DFT results

* In-Ga-Zn oxide (amorphous, 3:1:1 metal atomic ratio), O atom (bonded to 2 In and 2 Ga at 1.84 to 2.64 Å), pristine, quenched model 8: r2SCAN (remark: such values missed their lab check; a learned potential made the glass) quadrupole coupling C_Q of ¹⁷O 4.71 MHz, field-gradient asymmetry η 0.26
* t-Hf₀.₅Zr₀.₅O₂ (101) slab in vacuum (P42/nmc, 5 cation layers), hkl for a 3.6 × 3.6 × 5.2 Å cell, Hf/Zr planes alternating, +4 O (peroxide) per face per 45 Å²: r2SCAN+rVV10 (remark: not checked against measurements; it may have no barrier to the lower form; only metastable; the k-mesh can miss a band edge) electron affinity (face with the higher vacuum level) 4.19 eV